Simulation summary

crystal	space group	theory	remark	formation energy [eV atom⁻¹]	measured
BiLuO$_{4}$	P2$_{1}$/c	PBEsol	-	-2.08	-
TaNb2Ru5	Pbam	HSE06	doubtful: it includes the strain energy of another functional's geometry	-0.47	-
AlBa$_{2}$Ge$_{4}$Mg$_{3}$	P$\bar{4}$m2	PBEsol	-	-0.46	-
Cr$_{3}$Mo$_{4}$	I4/mmm	r²SCAN	-	0.20	-
Ag4TiTe4	I-42m	SCAN	doubtful: it includes the strain energy of another functional's geometry	-0.29	-
MgSc$_{2}$Sn$_{2}$	P4/mbm	PBEsol	-	-0.57	-
BaPbCu2Te4	Imma	r²SCAN	-	-0.64	-
Mn$_{2}$PbSn$_{3}$	Fmm2	MACE-MPA-0 (machine-learned potential)	-	0.06	-
NbO$_{4}$V	P$\bar{4}$2$_{1}$m	PBEsol	-	-2.62	-
Fe$_{3}$La$_{2}$	P$\bar{3}$m1	PBEsol	-	0.06	-
O$_{9}$Ti$_{5}$	P$\bar{1}$	HSE06	doubtful: it includes the strain energy of another functional's geometry	-3.15	formation enthalpy -4319.5 kJ/mol, or -3.1978 eV/atom (298 K)
GeRu$_{3}$Si$_{2}$	P4/mmm	r²SCAN	-	-0.49	-
As$_{7}$Cu$_{4}$NP$_{4}$	P1	r²SCAN	-	0.08	-
GeS$_{5}$Sc$_{6}$	C2/m	r²SCAN	-	-1.97	-
Ba$_{3}$Co$_{4}$Rh$_{4}$Sn$_{8}$Sr	I4mm	r²SCAN	-	-0.33	-
Hf3TiIn	Cmcm	r2SCAN+SOC	doubtful: it includes the strain energy of another functional's geometry	-0.10	-